DFT results

crystal & space group & system & method & remark & result & experiment \\
\hline
orthorhombic NaVOSe & Pmm2 & - & DFT (PBEsol) & - & volume 18.9 Å³ per atom & - \\
InGa2N3 & I-4m2 & +2% biaxial strain in the (001) plane & DFT (r2SCAN) & without LO-TO splitting & highest zone-center phonon frequency 636 cm⁻¹ & - \\
orthorhombic Ga$_2$AlAsSb$_2$ & Imm2 & (001) in-plane biaxial strain of -3% & DFT (r2SCAN) & - & volume 26.0 Å³ per atom & - \\
SnSi4C5 & P3m1 & - & PET-OMAD-S (machine-learned potential) & - & shear modulus (Hill average) 142.3 GPa; Young's modulus (Hill average) 341.9 GPa; elastic constant C11 400.6 GPa; elastic constant C12 100.5 GPa; elastic constant C13 59.71 GPa; elastic constant C33 477.0 GPa & - \\
trigonal AuCu$_9$Ga$_2$ & P3m1 & (0001) in-plane biaxial strain of +0.8% & DFT (PBE) & - & energy relative to the unstrained cell 0.807 meV/atom; mean in-plane stress, positive in tension 1.434 GPa & - \\
rhombohedral ordered Ga$_{0.6}$Al$_{0.4}$Sb & R3m & +3% axial strain in the [11$\bar{2}$0] direction & DFT (PBE) & - & volume 30.6 Å³ per atom & - \\
Ta2O5 & Pmmn & +1.5% biaxial strain in the (010) plane & DFT (PBE) & - & lattice constant a 3.928 Å; lattice constant b 12.97 Å; lattice constant c 3.964 Å; density 7.270 g/cm³; mean distance to the nearest neighbour 1.910 Å; shortest distance from Ta to its first shell of neighbours 1.851 Å & unstrained Ta2O5 (rhombic): density 8.2 g/cm³ \\
hexagonal Co$_2$MoVP$_4$ & P$\bar{6}$m2 & - & MACE-MPA-0 (machine-learned potential) & - & volume 12.6 Å³ per atom & - \\
rhombohedral CaCNSb & R3m & - & HSE06@PBE & - & calculated smallest direct gap 1.373 eV & - \\
hexagonal LaPrZn$_6$Si$_4$ & P6/mmm & (0001) in-plane biaxial strain of -1.2% & DFT (PBEsol) & - & volume 17.1 Å³ per atom & - \\
hexagonal BeEu$_3$Pd$_8$ & P6$_3$/mmc & - & PBE+U & - & net magnetic moment 1.75 μB per atom & - \\
monoclinic Mg$_2$CdIn$_2$SiO$_8$ & Cm & (001) in-plane biaxial strain of +1.6% & rSCAN & - & calculated band gap 1.94 eV & - \\